Simulation summary

Crystal & Space group & System & Functional & Remark & Result \\
\hline
indium bismuthide(100) surface & No. 129 & terminated by InBi over InBi & r2SCAN+rVV10 & - & surface energy 0.6 J/m² \\
SnCd$_{2}$SiP$_{4}$ & No. 82 & Tm atom occupying a Cd lattice site, 2c site at fractional coordinates (0, 0.5, 0.25), growth optimized for forming this defect & r2SCAN with HSE06 band edges & - & formation energy with Fermi level in mid gap 1.53 eV \\
tantalum monoboride(010) surface & No. 63 & terminated by B over Ta & r²SCAN & - & surface energy 3.4 J/m² \\
hafnia & No. 29 & H in an interstitial position paired with a Mg atom occupying a Hf lattice site & HSE06 & the host may rearrange around Mg_Hf–H_i(+2); a lower state of Mg_Hf–H_i(+2) may be missing; the host may rearrange around Mg_Hf(+1) & binding energy (positive if they attract) (Mg_Hf(+1) + H_i(+1) → Mg_Hf–H_i(+2)) 0.41 eV \\